Computed values

| Crystal | Space group | Functional | Calculated band gap E$_{g}$ [eV] |
|---|---|---|---|
| tetragonal RbNa$_{2}$BN$_{2}$ | I4/mmm, tetragonal | PBEsol+D3(BJ) | 2.19 |